Simulation summary

When C2Sc3 [C2/m] is calculated with GGA-PBEsol, the volume is 16.1 Å³/atom.
We ran LDA on PbGe2Si7 [R3m] (remark: doubtful: it includes the strain energy of another functional's geometry) and found that its formation energy is 0.14 eV/atom.
We ran HISS on Mg3STe2 [Cc] and found that its theoretical smallest direct gap is 3.559 eV.
When Hf2GeN [P63/mmc] (-1.2% biaxial strain in the (0001) plane) is calculated with GGA-PBEsol, the theoretical band gap is 0.00 eV.
When GaAlB3N5 [R3m] is calculated with r²SCAN (remark: without LO-TO splitting), the highest zone-center phonon frequency is 1238 cm-1.
When Fe2Hf3Ni [P4/mmm] is calculated with r2SCAN+rVV10, the density of states within about 0.4 eV of the Fermi level is 0.685 states/eV per atom.
When IrMo2Ni [Pmmm] is calculated with PBEsol+DMFT, the largest lasting moment of a d shell in the paramagnet is 0.117 μB, the largest instantaneous moment of a d shell is 1.756 μB and the mass enhancement of the quasiparticles is 1.215.
We ran HSE06 on F2Se2Sr2Zn [P-4m2] and found that its density is 4.937 g/cm³, its mean distance to the nearest neighbour is 2.489 Å, its lattice constant a is 4.032 Å, its lattice constant c is 9.031 Å and its mean distance from the Se site to its 2 nearest neighbours is 2.510 Å.
We ran MACE-MPA-0 (machine-learned potential) on Hf4InGa [C2/m] (on the lattice of Ti4InGa) (remark: without LO-TO splitting) and found that its highest zone-center phonon frequency is 239 cm-1.
When Be2LiGaSe4 [I-42m] is calculated with v2-sregTM, the theoretical smallest direct gap is 3.009 eV.
We ran r²SCAN on Ga2NbNi8Ti [P-1] and found that its highest zone-centre vibration of the computed cell is 331.0 cm⁻¹ and its energy of mixing from TiNi4Ga and NbNi4Ga in the C2/m structure is -0.492 meV/atom.
We ran GGA-PBEsol on K4OPd2S5 [Cm] and found that its hole mass (harmonic mean over directions) is 2.053 m_e, its shear modulus (Hill average) is 11.38 GPa, its Young's modulus (Hill average) is 30.92 GPa, its highest zone-centre vibration of the computed cell is 362.3 cm⁻¹, its energy of mixing from K2PdO3 and K2PdS3 in the C2/m structure is 32.81 meV/atom and its Poisson's ratio (Hill average) is 0.359.